Simulation summary

compound & system & method & remark & C 1s core-level binding energy (CLBE, from the surface's pre-adsorption vacuum level, aligned to one measured peak) [eV] \\
\hline
silanol-terminated SiO2 (α-cristobalite, (101) face) with 4.9 single ≡Si–OH sites per nm² & C atom (in CHO2Ru; bonded to H and 2 O) of the adsorbed product of the step O-Ru(C5H5)* + HCOOH → O-Ru(O2CH)* + CpH (earlier: RuCp2 binds at O-H and loses Cp as CpH), at a coverage of 0.61/nm² & PBEsol ΔSCF on r2SCAN+rVV10 geometries & its lab check passed, but had no case like this; the product may have lower forms; less sure, as electrons probably drifted into a level that the hole pulls down & 293.69 \\